First-principles data

Task: estimate the MACE-MPA-0+D3(BJ) (machine-learned potential) result for ordered Mg₀.₅Zn₀.₅In₂O₄ (#216).
Answer: lowest optical phonon frequency at Γ (imaginary shown as negative) 71.89 cm-1